{"formula": "Ag3 Al1 S4", "sg": "I-42m, tetragonal", "case": "in the unit cell of Cu₃AlS₄", "xc": "r²SCAN", "computed band gap [eV]": 0.00}
{"formula": "Cd5 S1 Se1 Te3", "sg": "R3m, rhombohedral", "case": "in the unit cell of Hg₅SSeTe₃", "xc": "HSE", "computed band gap [eV]": 0.97}
{"formula": "Bi1 Cr1 Te2", "sg": "R-3m, rhombohedral", "case": "under an applied pressure of 1.5 GPa", "xc": "PBEsol+DMFT", "computed band gap [eV]": 0.00}
{"formula": "Cu1 Ga1 Mg1 Te3", "sg": "Cm, monoclinic", "case": "in the unit cell of MgCuInTe₃", "xc": "rSCAN", "computed band gap [eV]": 0.42}
{"formula": "SrCaTi4O10", "sg": "P1", "case": "-3% biaxial strain in the (100) plane, other dimensions held", "xc": "HSE12", "computed band gap [eV]": 5.02}
{"formula": "Ga1 Ge1 Mn6", "sg": "P4/mmm, tetragonal", "case": "+2% (100) biaxial strain, out-of-plane dimension fixed", "xc": "GGA-PBEsol", "computed band gap [eV]": 0.00}
{"formula": "wolframite indium tantalate", "case": "shear strain of +0.75% between the [100] and [010] directions", "xc": "AM05", "computed band gap [eV]": 3.45}
{"formula": "In2MoO6", "sg": "I-42m", "xc": "LDA", "computed band gap [eV]": 2.29}
{"formula": "Cd1 Pb6 S1 Te6", "sg": "R3m, rhombohedral", "case": "+1% (0001) biaxial strain, out-of-plane dimension fixed", "xc": "LDA", "computed band gap [eV]": 0.61}
{"formula": "Ge1 Ni2 Si1 Sr2", "sg": "P4mm, tetragonal", "xc": "PBEsol+DMFT", "computed band gap [eV]": 0.00}
{"formula": "Pb3 Sn1 Te4", "sg": "C2/m, monoclinic", "case": "(001) biaxial strain, ε = +1%", "xc": "LDA", "computed band gap [eV]": 0.40}
{"formula": "SbS", "sg": "P-3m1", "xc": "HISS+SOC", "remark": "doubtful: the k-points may have missed a band edge, or a crossing of bands", "computed band gap [eV]": 0.16}